Simulation summary

MACE-MPA-0 (machine-learned potential) run on Ba₂ScNbSe₆ [Fm3̄m] finished: longitudinal speed of sound in a polycrystal = 3.563 km/s, transverse speed of sound in a polycrystal = 1.667 km/s, elastic Debye temperature = 183.8 K
GGA-PBE run on cubic perovskite CsCuCl₃ (remark: doubtful) finished: longitudinal speed of sound in a polycrystal = 3.751 km/s, transverse speed of sound in a polycrystal = 2.108 km/s, elastic Debye temperature = 239.7 K [measured: CsCuCl3 (hexagonal perovskite, high-temperature phase, P63/mmc): transverse speed of sound 440 m/s (434 K, soft c44 mode, long-wavelength limit, just above Jahn-Teller transition, approximate, inelastic neutron scattering)]
CHGNet 0.3.0 (machine-learned potential) run on B2 RuV finished: longitudinal speed of sound in a polycrystal = 4.806 km/s, transverse speed of sound in a polycrystal = 1.475 km/s, elastic Debye temperature = 209.2 K
GGA-PBE run on NiCu₂ [Fm3̄m] finished: longitudinal speed of sound in a polycrystal = 4.155 km/s, transverse speed of sound in a polycrystal = 1.080 km/s, elastic Debye temperature = 152.8 K